Computed values

Task: estimate the HISS result for the Ga_Si defect near the interface of Si3N4 with the polar faces of Al0.25Ga0.75N (5.0 Å into the amorphous Si3N4 from interface 2, the N face, (000-1), of Al0.25Ga0.75N against Si3N4, at a site bonded to 4 N) (remark: one site in one model; the same calculation in HSE06 missed its lab check).
Answer: ε(0/-1) − E_VBM, Al0.25Ga0.75N 2.72 eV

Task: estimate the TASK result for interstitial hydrogen close to the interface between Al2O3 and Al0.25Ga0.75N(0001) (0.9 Å into the Al0.25Ga0.75N from interface 2, the N face, (000-1), of Al0.25Ga0.75N against Al2O3, bonded to 1 N at charge +1, bonded to 2 Al at charge -1) (remark: one site in one model; its depth differs with its charge; the same calculation in HSE06 missed its lab check).
Answer: ε(+1/-1) − E_VBM, Al0.25Ga0.75N 2.87 eV

Task: estimate the HSE06 hybrid DFT result for near-interface Ga dangling bond (N3 backbonds) + SH, SiO2 on polar Al0.25Ga0.75N (0.6 Å into the Al0.25Ga0.75N from interface 1, the metal face, (0001), of Al0.25Ga0.75N against SiO2) (remark: one site in one model; a lower structure may be missing; the passivant also bonds to other atoms; the passivant doesn't stay bonded at the defect; the defect moves or rebonds away from this site; its depth differs with its charge; this method missed its lab check).
Answer: ε(+2/+1) − E_VBM, Al0.25Ga0.75N 1.09 eV